Computed values

a test of r2SCAN's magnetic order (no splitting calculated) run on Cu3(AsO4)2 (P-1, triclinic) finished: average altermagnetic splitting ⟨ΔE⟩ from HSE06 = 0.000 eV
a test of r2SCAN's magnetic order (no splitting calculated) run on CrTh2VS6 (P21/c, monoclinic) finished: average altermagnetic splitting ⟨ΔE⟩ from HSE06 = 0.000 eV
a test of r2SCAN's magnetic order (no splitting calculated) run on agmantinite (Ag2MnSnS4) finished: average altermagnetic splitting ⟨ΔE⟩ from HSE06 = 0.000 eV
a study of an altermagnet's splitting in HSE06 (with r2SCAN+U's k-mesh correction) run on Pb2VMoO6 (P21/c) (remark: from a coarse k-mesh) finished: average altermagnetic splitting ⟨ΔE⟩ from HSE06 = 0.118 eV
a study of an altermagnet's splitting in HSE06 (with r2SCAN+U+rVV10's k-mesh correction) run on Mn2FeCl6 (P42/mnm) (remark: from a coarse k-mesh) finished: average altermagnetic splitting ⟨ΔE⟩ from HSE06 = 0.105 eV
a study of an altermagnet's splitting in HSE06 (with r2SCAN's k-mesh correction) run on Fe2GeSe5 (C2, monoclinic) (remark: from a coarse k-mesh) finished: average altermagnetic splitting ⟨ΔE⟩ from HSE06 = 0.079 eV
a study of an altermagnet's splitting in HSE06 (with r2SCAN+rVV10's k-mesh correction) run on Cs2BeMn2Te4 (P42/nnm, tetragonal) (remark: from a coarse k-mesh) finished: average altermagnetic splitting ⟨ΔE⟩ from HSE06 = 0.079 eV
a test of r2SCAN+U's magnetic order (no splitting calculated) run on tetragonal spinel CuCr2O4 finished: average altermagnetic splitting ⟨ΔE⟩ from HSE06 = 0.000 eV
a study of an altermagnet's splitting in HSE06 (with r2SCAN+rVV10's k-mesh correction) run on Mn2PN3 (Cmc21, orthorhombic) (remark: from a coarse k-mesh) finished: average altermagnetic splitting ⟨ΔE⟩ from HSE06 = 0.054 eV
a test of r2SCAN's magnetic order (no splitting calculated) run on CuCdO2 (C2, monoclinic) finished: average altermagnetic splitting ⟨ΔE⟩ from HSE06 = 0.000 eV
a study of an altermagnet's splitting in HSE06 (with r2SCAN's k-mesh correction) run on CoGeN2 (Pna21) finished: average altermagnetic splitting ⟨ΔE⟩ from HSE06 = 0.027 eV
a study of an altermagnet's splitting in HSE06 (with r2SCAN+U+rVV10's k-mesh correction) run on CrVBr4 (C2/c, monoclinic) finished: average altermagnetic splitting ⟨ΔE⟩ from HSE06 = 0.041 eV
a test of r2SCAN+U's magnetic order (no splitting calculated) run on Mn2TiO6 (P42/mnm, tetragonal) finished: average altermagnetic splitting ⟨ΔE⟩ from HSE06 = 0.000 eV
a study of an altermagnet's splitting in HSE06 (with r2SCAN+U's k-mesh correction) run on KFeF3 (I4/mcm, tetragonal) (remark: from a coarse k-mesh) finished: average altermagnetic splitting ⟨ΔE⟩ from HSE06 = 0.011 eV
a test of r2SCAN's magnetic order (no splitting calculated) run on K2LiCuF6 (Fm-3m) finished: average altermagnetic splitting ⟨ΔE⟩ from HSE06 = 0.000 eV
a study of an altermagnet's splitting in HSE06 (with r2SCAN+U's k-mesh correction) run on Fe2CrCl6 (Pnnm, orthorhombic) (remark: from a coarse k-mesh) finished: average altermagnetic splitting ⟨ΔE⟩ from HSE06 = 0.060 eV
a study of an altermagnet's splitting in HSE06 (with r2SCAN+U+rVV10's k-mesh correction) run on schafarzikite-type NiSb2O4 (remark: from a coarse k-mesh) finished: average altermagnetic splitting ⟨ΔE⟩ from HSE06 = 0.029 eV
a test of r2SCAN's magnetic order (no splitting calculated) run on KV2H5 (C2/m, monoclinic) finished: average altermagnetic splitting ⟨ΔE⟩ from HSE06 = 0.000 eV
a test of r2SCAN+rVV10's magnetic order (no splitting calculated) run on TlCuF3 (I4/mcm, tetragonal) finished: average altermagnetic splitting ⟨ΔE⟩ from HSE06 = 0.000 eV
a test of r2SCAN's magnetic order (no splitting calculated) run on V5S8 (C2/m) finished: average altermagnetic splitting ⟨ΔE⟩ from HSE06 = 0.000 eV
a study of an altermagnet's splitting in HSE06 (with PBE+U's k-mesh correction) run on MgMn2O4 (I41/amd, tetragonal) finished: average altermagnetic splitting ⟨ΔE⟩ from HSE06 = 0.078 eV
a test of r2SCAN's magnetic order (no splitting calculated) run on hexagonal Mn5Si3 (P63/mcm) finished: average altermagnetic splitting ⟨ΔE⟩ from HSE06 = 0.000 eV
a study of an altermagnet's splitting in HSE06 (with r2SCAN+rVV10's k-mesh correction) run on MnF4 (Cmce, orthorhombic) (remark: from a coarse k-mesh) finished: average altermagnetic splitting ⟨ΔE⟩ from HSE06 = 0.025 eV
a test of r2SCAN+rVV10's magnetic order (no splitting calculated) run on TaBr2F2 (Pc, monoclinic) finished: average altermagnetic splitting ⟨ΔE⟩ from HSE06 = 0.000 eV
a test of r2SCAN's magnetic order (no splitting calculated) run on VOF (Pmn21, orthorhombic) finished: average altermagnetic splitting ⟨ΔE⟩ from HSE06 = 0.000 eV
a study of an altermagnet's splitting in HSE06 (with r2SCAN's k-mesh correction) run on NaMnO2 (I41/amd, tetragonal) (remark: from a coarse k-mesh) finished: average altermagnetic splitting ⟨ΔE⟩ from HSE06 = 0.082 eV
a study of an altermagnet's splitting in HSE06 (with r2SCAN+U's k-mesh correction) run on BaNiO2 (Fdd2, orthorhombic) finished: average altermagnetic splitting ⟨ΔE⟩ from HSE06 = 0.071 eV
a study of an altermagnet's splitting in HSE06 (with r2SCAN's k-mesh correction) run on TlCu2F5 (C2/c, monoclinic) finished: average altermagnetic splitting ⟨ΔE⟩ from HSE06 = 0.053 eV
a study of an altermagnet's splitting in HSE06 (with r2SCAN+U+rVV10's k-mesh correction) run on TiWBr6 (P42/m, tetragonal) (remark: from a coarse k-mesh) finished: average altermagnetic splitting ⟨ΔE⟩ from HSE06 = 0.092 eV
a test of r2SCAN+rVV10's magnetic order (no splitting calculated) run on Tl2MnGeTe4 (I-42m, tetragonal) finished: average altermagnetic splitting ⟨ΔE⟩ from HSE06 = 0.000 eV
a test of r2SCAN's magnetic order (no splitting calculated) run on Y2Mo2O7 pyrochlore finished: average altermagnetic splitting ⟨ΔE⟩ from HSE06 = 0.000 eV
a study of an altermagnet's splitting in HSE06 (with r2SCAN's k-mesh correction) run on KAgBeF5 (C2/c, monoclinic) (remark: from a coarse k-mesh) finished: average altermagnetic splitting ⟨ΔE⟩ from HSE06 = 0.057 eV